Crystal & Symmetry & System & Method & Remark & Defect formation energy [eV] \\
\hline
trigonal CsKSeF$_{6}$ & P312, trigonal & neutral interstitial cesium ($\mathrm{Cs_{i}}$), relative to the pure elements, supercell of 27 atoms & DFT (LDA) & doubtful: it includes the strain energy of another functional's geometry & -0.5 \\
tetragonal Mg$_{2}$Hf$_{2}$Zr & I4/mmm, tetragonal & neutral magnesium vacancy ($\mathrm{V_{Mg}}$), relative to the pure elements, supercell of 25 atoms & DFT-HSE06 & doubtful: it includes the strain energy of another functional's geometry & 1.5 \\
trigonal Sr$_{3}$Al$_{2}$MoO$_{9}$ & P-3m1, trigonal & neutral oxygen vacancy ($\mathrm{V_{O}}$) (next to 1 Al and 1 Mo), relative to the pure elements, supercell of 45 atoms & DFT-r2SCAN & - & 5.0 \\
rhombohedral Mg$_{2}$Ni$_{3}$B & R-3m, rhombohedral & neutral antisite boron on the nickel sublattice ($\mathrm{B_{Ni}}$), relative to the pure elements, supercell of 24 atoms & DFT-HSE06 & doubtful: it includes the strain energy of another functional's geometry & 0.8 \\
orthorhombic BaAg$_{2}$AlSe$_{4}$ & I222, orthorhombic & neutral antisite silver on the aluminum sublattice ($\mathrm{Ag_{Al}}$), relative to the pure elements, supercell of 32 atoms & DFT-HSE06 & doubtful: it includes the strain energy of another functional's geometry & 4.0 \\
Cd4HgTe5 & Cm & neutral H interstitial, 30-atom cell, from the pure elements & PET-OMat-S (machine-learned potential) & - & 1.0 \\
monoclinic KFeAgF$_{6}$ & C2, monoclinic & neutral fluorine vacancy ($\mathrm{V_{F}}$) (site 2 of 3), relative to the pure elements, supercell of 27 atoms & DFT-HSE06 & - & 1.9 \\
Mg2TaPd9 & P4/mmm & neutral Pd vacancy (site 3 of 4), 24-atom cell, from the pure elements & PET-OMAD-S (machine-learned potential) & - & 1.6 \\
triclinic TaW$_{3}$S$_{7}$Te & P1, triclinic & neutral sulfur vacancy ($\mathrm{V_{S}}$) (site 5 of 7), relative to the pure elements, supercell of 24 atoms & r2SCAN+D3(BJ) & - & 3.6 \\
Mg4TiSiO8 & C2/m & neutral O vacancy (next to 3 Mg and 1 Ti), 28-atom cell, from the pure elements & DFT-r2SCAN & - & 6.8 \\
T2-Ta$_{5}$B$_{2}$Si & - & neutral antisite boron on the silicon sublattice ($\mathrm{B_{Si}}$), relative to the pure elements, supercell of 32 atoms & DFT-HSE06 & doubtful: it includes the strain energy of another functional's geometry & 1.6 \\
rhombohedral Zr$_{3}$TaTe$_{8}$ & R-3m, rhombohedral & neutral tellurium vacancy ($\mathrm{V_{Te}}$) (next to 3 Zr), relative to the pure elements, supercell of 24 atoms & rVV10 & - & 3.0 \\
hexagonal V$_{4}$AuC$_{2}$S & P-6m2, hexagonal & neutral sulfur vacancy ($\mathrm{Vac_{S}}$), relative to the pure elements, supercell of 32 atoms & DFT-r2SCAN & - & 2.2 \\
tetragonal Hf$_{5}$Zn & P4/mmm, tetragonal & neutral interstitial hafnium ($\mathrm{Hf_{i}}$), 24-site supercell, μ_Zn at the Zn-rich limit & DFT-PBEsol & - & 4.1 \\
triclinic Ca$_{3}$Ag$_{4}$Al$_{7}$ & P-1, triclinic & neutral silver vacancy ($\mathrm{V_{Ag}}$) (6-fold site), relative to the pure elements, supercell of 28 atoms & DFT (LDA) & doubtful: it includes the strain energy of another functional's geometry & 1.4 \\
orthorhombic AuCu$_{3}$ & Pmmm, orthorhombic & neutral gold vacancy ($\mathrm{V_{Au}}$), 32-site supercell, μ_Au at the Au-rich limit & MACE-MPA-0 (machine-learned potential) & - & 1.1 \\
hexagonal SrNi$_{3}$Si$_{2}$ & P6$_{3}$/mmc, hexagonal & neutral antisite nickel on the silicon sublattice ($\mathrm{Ni_{Si}}$), relative to the pure elements, supercell of 36 atoms & MACE-MPA-0 (machine-learned potential) & - & 2.0 \\
CoNi3 & P-6m2 & neutral Ni-on-Co antisite, 36-atom cell, Ni-rich & r2SCAN+rVV10 & doubtful: it includes the strain energy of another functional's geometry & 0.2 \\
trigonal TaPtSe$_{2}$Te$_{2}$ & P-3m1, trigonal & neutral selenium vacancy ($\mathrm{V_{Se}}$), relative to the pure elements, supercell of 24 atoms & DFT-HSE06 & doubtful: it includes the strain energy of another functional's geometry & 2.0 \\
W2TiMoTe8 & P3m1 & neutral W vacancy (site 2 of 2), 36-atom cell, from the pure elements & rVV10 & - & 2.4 \\
orthorhombic Ca$_{2}$PtO$_{4}$ & Pbam, orthorhombic & neutral oxygen vacancy ($\mathrm{V_{O}}$) (next to 4 Ca and 1 Pt), relative to the pure elements, supercell of 28 atoms & DFT-r2SCAN & - & 3.8 \\
rhombohedral Hf$_{2}$V$_{3}$Fe & R-3m, rhombohedral & neutral hafnium vacancy ($\mathrm{Vac_{Hf}}$), relative to the pure elements, supercell of 24 atoms & DFT (LDA) & doubtful: it includes the strain energy of another functional's geometry & 5.2 \\
monoclinic Ca$_{2}$CrTaO$_{6}$ & C2/m, monoclinic & neutral chromium vacancy ($\mathrm{V_{Cr}}$), relative to the pure elements, supercell of 40 atoms & r2SCAN+rVV10 & not the ground state & 8.9 \\
monoclinic Y$_{3}$Sc$_{5}$N$_{8}$ & Cm, monoclinic & neutral scandium vacancy ($\mathrm{V_{Sc}}$) (site 1 of 5), relative to the pure elements, supercell of 32 atoms & r2SCAN+SOC & doubtful: it includes the strain energy of another functional's geometry & 10.1 \\